Computed values

[PBEsol ΔSCF on r2SCAN+rVV10 geometries] 1 ML H(fcc)/Ru(0001), C atom (bonded to 2 H and C, and to 2 Ru of the surface) of intact adsorbed C2H2, at a coverage of 0.99/nm² (remark: not checked against measurements; at best metastable, as a reacted form is lower; a bond of the surface opens): C 1s core-level shift relative to C bonded to H and C in gas-phase C₂H₂ (adsorbate-free surface's work function added) = -2.38 eV
[DD-RSH-CAM] ordered Sc₀.₁₂₅Al₀.₈₇₅N (space group Cm, no. 8), K in an interstitial position (Kᵢ), chemically ordered alloy (remark: the guest may have taken a host atom's site; this charge state isn't settled): K–N nearest-neighbour bond length for charge -3 = 2.33 Å
[DFT (r2SCAN)] Sr substituting for Hf in a stack of monoclinic HfO₂(010) sandwiched between Mo(110) electrodes with 5.6 extra O atoms/nm², 2.9 Å from the electrode's outermost atomic layer at interface 1, bonded to 7 O, 9.4×10¹³ cm⁻² (remark: one site in one model; not checked against measurements): E_f at the electrode Fermi level, relative to fcc Sr and hcp Hf = 1.74 eV
[HISS] AlN (aluminum nitride), Sr substitutional on Al (Sr_Al), net spin moment: 3 μB for charge +2, 2 μB for charge +1, metastable defect configuration for charge +1 (remark: the spin is unsure): mass-weighted structural difference ΔQ = (Σ mi ΔR_i²)^½ between charge states +2 and +1 = 1.89 amu^½ Å, largest atom displacement on changing charge state, +2/+1 = 0.15 Å
[DFT (r2SCAN)] a-InGaZnO (In:Ga:Zn = 3:1:1), O atom (bonded to 3 In; 3.99 Å from the defect) at interstitial H (charge -1; as a hydroxyl; nearest metals Zn at 2.6 Å, In at 2.9 Å, In at 2.9 Å, Ga at 3.0 Å and In at 3.1 Å) (remark: not checked against measurements; a learned potential made the glass; it may ionize in a larger cell; metals trap two of the electrons, and in HSE06 such forms are almost never as stable as charge +1; without the cell's charged background, about 0.2 eV higher per unit of positive charge; with the core hole its sign may differ): initial-state contribution to the O 1s binding energy shift from the average over O atoms in the defect-free film = -0.33 eV, ΔEB(O 1s, initial state) with respect to the same site in the defect-free cell = 0.09 eV
[ωB97M-V/SMD//B3LYP-D4] aqueous cleavage of the Si-N bond of Si(OSi(OH)3)(OH)2-NHSiH3 (a cluster model of nitride with silica on it) by HO2⁻ (keeping its O-O bond), 3 added explicit waters, c(etchant) = 1 mol/L, along the associative path (remark: this method missed its lab check): relative electronic energy of the product complex (separated reactants set to zero) = -108.1 kJ mol⁻¹
[finite-field PBEsol] Ge(100)-(2×1):H,OH (one of each per dimer, OH at the same end of every dimer in a row), those unreacted O-H bonds that were held in place (1 per cell) around the step O-H* + MoO2Cl2 → O-MoO2Cl* + HCl, A_cell = 1.3 nm² (remark: not checked against measurements; each bond is taken as a local mode): sum of the infrared intensities of their stretching vibrations before the step, for light polarized along the surface normal = 14 km/mol
[PBEsol (partly with r2SCAN force constants) + T-matrix and Boltzmann transport] alpha-gallium(III) oxide, S substitutional on O (S_O), neutral defects at 1e20 cm⁻³ (remark: the same calculation in r2SCAN missed its lab check): ⟨τph-def⁻¹⟩ at 1.5 THz = 1.2 ns⁻¹, ⟨τph-def⁻¹⟩ at 2 THz = 4.8 ns⁻¹, ⟨τph-def⁻¹⟩ at 3 THz = 95 ns⁻¹, ⟨τph-def⁻¹⟩ at 4 THz = 76 ns⁻¹, ⟨τph-def⁻¹⟩ at 6 THz = 75 ns⁻¹, ⟨τph-def⁻¹⟩ at 8 THz = 130 ns⁻¹
[r2SCAN+rVV10] HfO₂(1̄11) (monoclinic, clean surface), O atom (in C12H10Co2O6; bonded to C, and to Hf of the surface; O-C 1.17 Å, O-surface Hf 2.55 Å; one of 2 alike) of reacted dicobalt hexacarbonyl tert-butylacetylene (rearranged), at a coverage of 0.76/nm² (remark: other products may be lower): height z (z = 0 at the top heavy atom of the adsorbate-free surface) = 1.5 Å
[hybrid DFT (HSE06)] α-aluminum oxide (space group R3̄c, no. 167), C-H pair (C_O–Hᵢ), spin state with total moment 1 μB for defect charge -2 and 0 μB for defect charge -3 (remark: one charge is never the lowest (negative U); the pair isn't bound at some charges): mass-weighted structural difference ΔQ = (Σ mi ΔR_i²)^½ between charge states -2 and -3 = 2.67 amu^½ Å, largest atom displacement on changing charge state, -2/-3 = 0.30 Å
[DFT (PBEsol)] rock salt GaN with Li on 16.7% of the cation sites and Ta on 16.7% of the cation sites, stress-free, one quasi-random Ga32Li8Ta8N48 cell (remark: the same calculation in r2SCAN+rVV10 missed its lab check): total energy relative to the wurtzite structure = 240.4 meV per formula unit
[r2SCAN+rVV10] Nb(110) surface carrying 9.8 adsorbed fluorine atoms per nm², with no termination before adsorption, A = 0.92 nm² per surface cell (remark: from a provisional projection): F-Nb ICOHP (avg.), added F attached to 3 Nb = -2.11 eV, mean ICOBI per F–Nb bond, added F with 3 Nb neighbors = 0.22
[rev-vdW-DF2] Ir(111) (clean surface), ordered monolayer of the phosphonic acid C7H9O3P (R-PO(OH)2 → RPO3H* + ½ H2, R = benzyl), grafting density 3.93 molecules/nm², 2 per simulation cell (remark: not checked against measurements): work function of the unfunctionalized surface = 5.79 eV
[DD-r2SCAN] monoclinic zirconium dioxide, Cd substitutional on Zr (Cd_Zr), spin state with total moment 0 μB for defect charge 0 and 1 μB for defect charge -1 (remark: a lower electronic state was found; one charge is never the lowest (negative U); from an extrapolated curve; such values missed their lab check): relaxation energy in charge state -1, from the equilibrium geometry of charge state 0 = 4.27 eV
[r2SCAN+rVV10] Se vacancy with added Cl near the interface of amorphous HfO₂ on monolayer WSe₂, defect depth 1.6 Å from interface 1, host monolayer WSe₂ (remark: one site in one model; shallow levels aren't counted; its depth differs with its charge): thermodynamically stable charge state for a Fermi energy at the VBM of single-layer WSe₂ = 1 e, charge state with the lowest formation energy for EF at the CBM of ML WSe₂ = -2 e
[r2SCAN-D4/SMD//B3LYP-D4] aqueous-phase Si-C oxidation of Si(OH)F₂-CH₂SiH₃ (cluster model of either SiC or SiCO) by HO₂⁻, explicit solvation by 3 extra waters, 1 molar etchant, oxidation in more than one elementary step (remark: this method missed its lab check; the change with temperature is unreliable; B3LYP-D4 and ωB97M-V disagree, so the saddle may be misplaced): log10 k (Eyring, per bond, k in s⁻¹, 80 °C, 1 M etchant) = 4.6
[optB88-vdW//rev-vdW-DF2] adsorbed SiH₃Cl on tetragonal WSi₂(112) (Si termination, 6.4 Br/nm² preadsorbed), lateral cell area: 1.24 nm² (remark: the same calculation in rev-vdW-DF2 missed its lab check on clean surfaces; the surface itself rearranges; the layer has a lower arrangement that the search missed): adsorption energy E_ads (negative = bound) = -0.45 eV, change in E_ads with respect to the pristine surface (positive = less strongly bound) = -0.06 eV
[hybrid DFT (HSE06)] vacant O site with NH introduced, near the interface of amorphous SiO₂ on amorphous InGaZnO₄, 1.6 Å deep in a-SiO₂, measured from interface 1 (remark: one site in one model; not checked against measurements): Eb (positive if bound) relative to an isolated NH radical at fixed charge 0 = 6.84 eV, Eb(NH) (free-radical reference, EF at mid-gap of a-InGaZnO₄, positive if bound) = 3.13 eV, BE w.r.t. free NH radical (EF at amorphous InGaZnO₄ CB minimum, positive = bound) = 5.75 eV
[PBEsol ΔSCF on HSE06 geometries] Al2O3 on 4H-SiC(0001), O atom (bonded to 3 Al at 1.77 to 1.81 Å; 4.1 Å from the defect's centre; 4.4 Å into the amorphous Al2O3 from the interface at the C face (000-1) of 4H-SiC) at an O vacancy (charge +2; 2.1 Å into the amorphous Al2O3 from the interface at the C face (000-1) of 4H-SiC) in a stack (remark: atoms' shifts narrowly missed their lab check; one small model of the interface; includes a wider rearrangement of the stack): O 1s BE shift (reference: mean peak position inside the amorphous Al₂O₃, defect absent) = 0.97 eV, O 1s core-level shift in the initial-state approximation, relative to the average for atoms inside the amorphous Al₂O₃ in the absence of the defect = 1.02 eV, final-state term in ΔEB(O 1s), taking the interior mean of the defect-free amorphous Al₂O₃ as zero = -0.05 eV
[DFT (r2SCAN)] ZrSi2 (space group Cmcm), Cu migration by the vacancy mechanism, on Si's site, paired with a vacancy of Si, axes c < a < b (remark: not checked against measurements; activation energies built on it missed their lab check): diffusion barrier along [001] = 1.11 eV, upper bound on the migration barrier within the (010) plane = 1.16 eV, Em (3D), upper bound = 1.72 eV, highest transition-state energy among the impurity hops, referenced to the ground-state impurity–vacancy complex = 1.11 eV
[rev-vdW-DF2] H transfer from adsorbed CH₃CH₂OH to the surface, leaving adsorbed CH₃CHOH, on Rh(111) already bearing 1.9 MeCp ligands per square nanometer, lateral cell area: 1.57 nm² (remark: this method missed its lab check on clean surfaces' barriers; it binds differently on the clean surface; the clean surface's cell may differ in width): transition-state energy relative to that on the clean surface, both referenced to the gas phase = 0.11 eV
[RPBE//rev-vdW-DF2] decomposition of CH₃CH₂I* to CH₂CH₂I* + H* over Mo(110) in the presence of coadsorbed cyclopentadienyl (Cp) at 2.3 nm⁻², lateral cell area: 1.75 nm² (remark: the clean surface's value is doubtful; the saddle is mainly another motion than the bond's breaking; the clean surface's cell may differ in width; further bonds break past the saddle): transition-state energy relative to that on the clean surface, both referenced to the gas phase = 0.44 eV
[hybrid DFT (HSE06)] Hf₀.₅Zr₀.₅O₂ in the monoclinic P21/c phase, Gd substituting on 12.5% of cation sites and F on 6.25% of anion sites, fully relaxed, single Hf₁₄Zr₁₄Gd₄O₆₀F₄ SQS (remark: not checked against measurements; 4f levels left out): calculated bandgap (counting any defect levels) = 5.62 eV
[PBEsol ΔSCF on r2SCAN+rVV10 geometries] β-Si₃N₄(0001) slab terminated by 6.0 OH and 6.0 NH per square nanometer of surface, Al atom (bonded to 3 C, and to O of the surface) of intact adsorbed AlMe3, at a coverage of 0.67/nm² (remark: not checked against measurements; the surface is metastable, as it has a lower form): Al 2p3/2 binding energy shift relative to Al bonded to 3 C in gas-phase trimethylaluminum = -1.51 eV